Sn2Zr8C4SbAs (Imm2) | DFT (r2SCAN) | mean interatomic distance between arsenic and its 12 nearest neighbouring atoms: 3.138 Å